Calculated properties

compound & symmetry & system & functional & remark & result \\
\hline
wurtzite-type ZnO with lithium substituted on 4.17% and scandium on 4.17% of the cation sites & - & stress-free, Zn₄₄Li₂Sc₂O₄₈ SQS supercell, one configuration & r²SCAN+rVV10 & not checked against measurements & lattice constant a 3.234 Å; lattice constant c 5.180 Å \\
SiMe4 adsorbed on bare α-quartz SiO2(0001), closed by siloxane bridges & - & molecularly adsorbed at 0.70 per nm² & r²SCAN+rVV10 & - & shortest nonbonded distance from adsorbate H to surface O 2.60 Å \\
orthorhombic titanium disilicide & Fddd & substitutional Sb on the Si site, a shortest, b intermediate, c longest & PBEsol + defect scattering theory & not checked against measurements & residual resistivity in the dilute limit (averaged over directions) 1.37 μΩ cm per at.% \\
the intermediate in the aqueous cleavage of the Si-H bond of Si(SiH3)3-H (a cluster model of silicon) by H2F3⁻ & - & 3 further explicit waters, etchant at 1 mol/L, associative path; at this point: adduct & B3LYP-D4/C-PCM & - & Si-H distance (bond to the leaving group) 1.491 Å; Si-F distance (new bond) 1.951 Å; angle between the new bond and the bond to the leaving group 85 degrees \\
Ru grown on Ru(0001) by thermal ALD from alternating Ru(C₆H₆)(chd) and H₂ pulses & - & doses: 10 Pa for 2 s then 100 Pa for 10 s, with 5 s purges, chd: 1,3-cyclohexadiene & a mean-field microkinetic model on optB88-vdW//rev-vdW-DF2 (worse than guessing on published processes) & this model missed its lab check; the model has no sink for the precursor's carbon, so any that stays limits growth; self-limited growth, with solid C favoured; may be a numerical spike; growth that counts as self-limited may still rise with the dose & net Ru growth per cycle (100 °C) 2.5 atoms/nm² \\
Si(100)-(2×1), with one H on each dimer atom & - & surface Si atom (bonded to H and 2 Si, and to Cl of the adsorbate; level with the adsorbate-free surface's top heavy atom) beside reacted SnCl4 (split into Cl3Sn (on Si) and Cl (on Si)), coverage 0.85 per nm² & HSE06 ΔSCF on r²SCAN+rVV10 geometries & its lab check passed, but had no case like this; other products may be lower & core-level Si 2p3/2 binding energy (from the vacuum level of the adsorbate-free surface, calibrated to one measured line) 105.02 eV; core-level Si 2p3/2 binding-energy shift (relative to the substrate's own line) 1.11 eV \\
the gas-phase ion-pair formation e⁻ + SnF(OH)3 → SnF(OH)2⁺ + OH⁻ + e⁻ & - & - & ωB97M-V//ωB97X-D3(BJ) & not checked against measurements & thermochemical threshold energy at 0 K 10.68 eV \\
L12 scandium trialuminide & Pm-3m & substitutional Be on the Al site & r²SCAN & not checked against measurements & relaxation volume -5.4 Å³; slope of the formation energy with tensile biaxial strain in the (001) plane (minimum over orientations) 49 meV/%; slope of the formation energy with tensile biaxial strain in the (001) plane (maximum over orientations) 52 meV/%; slope of the formation energy with tensile strain under uniaxial stress along [100] 21 meV/% \\
Al on Pt's site in a stack of amorphous HfO2 between Pt(111) electrodes & - & outermost electrode layer at interface 1, site coordinated by 1 O + 9 Pt, 9.9×10¹³ cm⁻² & PBEsol & one site in one model & Bader charge of the Al atom 2.21 e \\
gaseous Ir(C2H4)(CO) & - & name: carbonyl(ethylene)iridium & ωB97M-V without VV10//ωB97X-D3(BJ) & - & dipole moment 2.42 D \\
H atom loss from gaseous SnH₂(thf) upon electron attachment to leave SnH(thf)⁻ as weakly associated fragments & - & thf: tetrahydrofuran & r²SCAN-D4//ωB97X-D3(BJ) & not checked against measurements & thermochemical threshold energy at 0 K 1.69 eV \\
atomic H adsorbed on Al/Ni-terminated NiAl(110) precovered with 4.3 CN per nm² & - & 0.94 nm² cell & optB88-vdW//rev-vdW-DF2 & the same calculation in rev-vdW-DF2 missed its lab check on clean surfaces; the search may have missed a lower arrangement of the layer & formation energy (against H2(g)) -0.21 eV; change in adsorption energy from the clean surface (positive if weaker) 0.04 eV \\
the gas-phase dissociative electron attachment e⁻ + ScOF → ScO + F⁻ & - & - & B2GP-PLYP-D3(BJ)//ωB97X-D3(BJ) & not checked against measurements & thermochemical threshold energy at 0 K 2.61 eV \\
orthorhombic nickel monosilicide & Pnma & V_Ni–V_Si complex & PBEsol & not checked against measurements & binding energy (positive if they attract) (Si vacancy and Ni vacancy) 0.31 eV \\
ZrO₂ glass & - & one H2 molecule, at the TS, bottleneck of one cell, d(center–nearest atom) = 1.32 Å in the unperturbed host, guest–host d_min = 1.65 Å for H···O & r²SCAN+rVV10 & a learned potential made the glass; bonds of the glass change; for the intact gas, which may also react with the glass; the gas reacts beyond the saddle; a lower path may be missing & harmonic wavenumber of the guest with the glass held still (highest mode) 3670 cm-1; harmonic wavenumber of the guest with the glass held still (2nd highest mode) 1210 cm-1; harmonic wavenumber of the guest with the glass held still (3rd highest mode) 1040 cm-1; harmonic wavenumber of the guest with the glass held still (4th highest mode) 920 cm-1; harmonic wavenumber of the guest with the glass held still (5th highest mode) 590 cm-1 \\
gaseous ZrH2F & - & name: fluorodihydridozirconium & ωB97X-D3(BJ) & - & Hirshfeld charge on the Zr atom 0.67 e; Hirshfeld charge on each H atom -0.20 e; Hirshfeld charge on the F atom -0.27 e; Hirshfeld spin population on the Zr atom 0.98; Hirshfeld spin population on each H atom 0.00; Hirshfeld spin population on the F atom 0.01 \\
In interstitial in amorphous SiBCN with an H content of 8% & - & +3 charge state, Fermi level at the middle of the gap, averaged over supercells using the most stable site in each & PBEsol on r²SCAN geometries & not checked against measurements; the glass is a bond-switching model; the guest binds to a flaw of the glass in some cells; the glass settled further in some cells & solution energy (against bulk In) 2.31 eV; solution energy (against a free In atom) -0.41 eV \\
amorphous Ta₂O₅ film surface with an areal OH density of 4.7/nm² & - & reaction O-H* + HfCp(OMe)3 → O-Hf(OMe)3* + CpH (HfCp(OMe)3 = (cyclopentadienyl)trimethoxohafnium), cell footprint 1.27 nm², gas pressure set to 10 Pa & transition-state theory on r²SCAN+rVV10 & this method missed its lab check on sticking probabilities; includes a rearrangement of the surface; one patch of a glass that a learned potential made; the slab has a lower form; with estimated vibrations & log10 of the prefactor of the reaction from the adsorbed state in s⁻¹ (250 °C) 14.2; log10 of the rate constant of the reaction from the adsorbed state in s⁻¹ (250 °C) 3.8 \\
ligand dissociation step AlH₂(Me-amd)(ad) → AlH₂(ad) + Me-amd(ad) on the Al/Rh-terminated (110) face of RhAl & - & Me-amd: N,N'-dimethylacetamidinate & r²SCAN+rVV10//rev-vdW-DF2 & the same calculation in rev-vdW-DF2 missed its lab check; only an estimate, as no saddle converged; further bonds break past the saddle & activation barrier from the adsorbed reactant 2.10 eV; energy of the transition state relative to the gas-phase reactant -1.80 eV \\
a free-standing (0001) film of 6 cation layers cut from wurtzite (P63mc) GaN & - & 2×2 cell, with 3 × (OH⁻ added on the positive face and H⁺ added on the negative face) per 35 Å² cell & r²SCAN+rVV10 & not checked against measurements & mean cation Bader charge in cation layer 1 (counted from the polarization's positive face) 1.69 e; mean cation Bader charge in cation layer 2 (counted from the polarization's positive face) 1.62 e; mean cation Bader charge in cation layer 3 (counted from the polarization's positive face) 1.62 e; mean cation Bader charge in cation layer 4 (counted from the polarization's positive face) 1.62 e; mean cation Bader charge in cation layer 5 (counted from the polarization's positive face) 1.62 e; mean cation Bader charge in cation layer 6 (counted from the polarization's positive face) 1.63 e \\
gas-phase reaction Ru(C2H5)Cp(CO)2 → Ru(C2H5)(CO)2 + Cp & - & - & a collision-limit estimate on r²SCAN-D4//PBE0-D3(BJ) with Lindemann falloff & not checked against measurements & log10 of an upper bound on the rate constant in s⁻¹ (300 °C, in 100 Pa of N2) -11.8 \\
AlN glass & - & reaction Al-N + NH3 → Al-NH2 + H-N of one molecule with one Al-N bond, site: one bond selected for low TS energy, length: 2.06 Å, attacked Al neighbours: 5 N, leaving N neighbours: 4 Al, angles to the bond at N: 99°, 116°, 137° & rev-vdW-DF2 on r²SCAN+rVV10 geometries & not checked against measurements; a learned potential made the glass; other bonds change too; the search is unsure in glasses with a metal & energy of the molecule beside the bond before it reacts (relative to the free gas and the empty glass) 0.80 eV \\
clean (-111) face of HfO₂ in the monoclinic phase & - & surface O atom (bonded to 2 Hf, and to Mo of the adsorbate; 0.2 Å above the adsorbate-free surface's top heavy atom) beside reacted MoF6 (split into F5Mo (on Hf and O) and F (on Hf)), coverage = 0.76/nm2 & HSE06 ΔSCF on r²SCAN+rVV10 geometries & its lab check passed, but had no case like this; other products may be lower; less sure, as electrons probably drifted into a level that the hole pulls down & core-level O 1s binding energy (from the vacuum level of the adsorbate-free surface, calibrated to one measured line) 537.24 eV; core-level O 1s binding-energy shift (relative to the substrate's own line) 1.75 eV \\
gas-phase dissociative electron attachment e⁻ + ZnH(SiMe3) → ZnH + SiMe3⁻ & - & - & CCSD(T)//ωB97X-D3(BJ) & not checked against measurements & thermochemical threshold energy at 0 K 2.09 eV \\
gaseous In(dmamp) & - & dmamp: 1-dimethylamino-2-methyl-2-propoxo & PBE0-D3(BJ) & - & dipole moment 3.67 D; HOMO energy -5.79 eV; theoretical HOMO-LUMO gap 4.82 eV; zero-point energy 522.3 kJ/mol; standard entropy at 298 K 445 J/(mol K); harmonic wavenumber of the strongest infrared band 2990 cm-1 \\
amorphous In-Ga-Zn oxide (In:Ga:Zn = 2:1:2) & - & O atom (neighbours Ga at 1.85 Å (which has 4 O), Ga at 1.92 Å (5 O), Zn at 1.99 Å (4 O)), defect-free, quenched sample 3 & LAK ΔSCF on r²SCAN geometries & not checked against measurements; a learned potential made the glass & core-level O 1s binding-energy shift (relative to its element's mean in the defect-free film) 0.00 eV \\
clean Si(001)-2×1, strained by −3.0% in its plane & - & neutral C atom on Si's site, 2.22 nm² cell & r²SCAN+rVV10 & this method missed its lab check & segregation energy from the ninth atomic layer to the top atomic layer (negative if favourable) -0.51 eV; segregation energy from the ninth atomic layer to the second atomic layer (negative if favourable) -0.19 eV; segregation energy from the ninth atomic layer to the third atomic layer (between the dimer rows) (negative if favourable) 0.32 eV; segregation energy from the ninth atomic layer to the fourth atomic layer (between the dimer rows) (negative if favourable) 0.27 eV; segregation energy from the ninth atomic layer to the fourth atomic layer (under a dimer row) (negative if favourable) -0.62 eV; segregation energy from the ninth atomic layer to the sixth atomic layer (negative if favourable) -0.06 eV \\
vacuum-separated Hf₀.₅Zr₀.₅O₂ (-111) slab containing 5 cation layers and constructed from the monoclinic structure (space group P21/c) & - & layered Hf/Zr ordering, 3 adsorbed HCl per face, 44 Å² surface cell & one-shot HSE06 on r²SCAN+rVV10 orbitals and geometries & not checked against measurements; sensitive to the arrangement of H; the k-mesh can miss a band edge & ionisation energy (mean of both faces) 8.76 eV; electron affinity (mean of both faces) 4.00 eV; theoretical band gap (counting any surface states) 4.76 eV \\
gadolinium and fluorine co-doped monoclinic ZrO₂ (P21/c) with cation-site and anion-site dopant fractions of 12.5% and 6.25% respectively & - & stress-free, Zr₂₈Gd₄O₆₀F₄ SQS supercell, one configuration & PBEsol & - & mean static permittivity (at fixed strain) 19.8; lowest principal static permittivity (at fixed strain) 16.8; middle principal static permittivity (at fixed strain) 20.7; highest principal static permittivity (at fixed strain) 21.7 \\
the gas-phase reaction ZnBr2 + HF → ZnFBr + HBr & - & - & transition-state theory on ωB97M-V//PBE0-D3(BJ) & not checked against measurements; the saddle lies below the separated products; the barrier from the reactants' complex may be much higher & log10 of the rate per molecule in s⁻¹ under 100 Pa of the co-reactant (200 °C) -1.2; log10 of the rate per molecule in s⁻¹ under 100 Pa of the co-reactant (300 °C) -0.3; log10 of the rate per molecule in s⁻¹ under 100 Pa of the co-reactant (400 °C) 0.4 \\
cubic boron arsenide & F-43m & glide on (111) with slip vector 1/2[1-10], shuffle set, p = 10×10²⁰ cm⁻³ & PBEsol on r²SCAN geometries & not checked against measurements & unstable stacking fault energy (relaxed only along the normal) 2888 mJ/m² \\
amorphous In-Ga-Zn oxide (In:Ga:Zn = 1:3:6) & - & In atom (with a share of the trapped electrons; neighbours O at 2.14, 2.20, 2.27 and 2.35 Å; nearest metal Zn at 2.58 Å; 3.4 Å from the defect) at an O vacancy holding one H (charge -1; as H on metal; the missing O was bonded to 1 In, 1 Ga and 1 Zn; nearest metals Ga at 2.1 Å, Zn at 2.3 Å, Zn at 3.1 Å, In at 3.4 Å and Zn at 3.5 Å) & r²SCAN ΔSCF & not checked against measurements; a learned potential made the glass; it may ionize in a larger cell; metals trap two of the electrons, and in HSE06 such forms are almost never as stable as charge +1; without the cell's charged background, about 0.2 eV higher per unit of positive charge & core-level In 3d binding-energy shift (relative to its element's mean in the defect-free film) -0.88 eV \\